We ran GFN1-xTB (tight binding) on MoNbS₂Se₂ [Cm] (remark: without LO-TO splitting) and found that its top zone-centre optical mode is 351 cm^-1.
When HgMgSeTe [R3m] is calculated with GW (G0W0@PBE), the calculated direct gap Eg,dir is 0.883 eV.
We ran DFT-LDA on SnSi₂CGe₂ [Imm2] (ε_[010] = +1.6%, uniaxial) and found that its near-Fermi-level density of states (DOS, window half-width ≈ 0.2 eV) is 0.021 states/eV per atom, its strain energy Es is 2.455 meV/atom and its uniaxial tensile stress (negative in compression) is 2.683 GPa.
We ran DFT (r2SCAN) on HgMnO₂ [P6₃/mmc] and found that its magnetization M is 0.84 Bohr magnetons per atom.
When ZnLi [R3̄m] (external pressure of 1.5 GPa) is calculated with AM05, the near-Fermi-level density of states (DOS, window half-width ≈ 0.2 eV) is 0.316 states/eV per atom and the mean Fermi velocity ⟨vF⟩ is 9.849 10⁵ m/s.
We ran DFT (PBE) on VTaN₂ [P6̄] ((0001) biaxial strain, ε = +1%) and found that its V/N is 10.8 Å³/atom.
We ran DFT (PBEsol) on SnSi5 [Imm2] and found that its lowest optical-branch frequency at the BZ center (negative for an imaginary mode) is 84.74 cm^-1.
When AgIn₂Au₃ [C2/m] (external pressure of 4 GPa) is calculated with r²SCAN+rVV10, the near-Fermi-level density of states (DOS, window half-width ≈ 0.2 eV) is 0.263 states/eV per atom.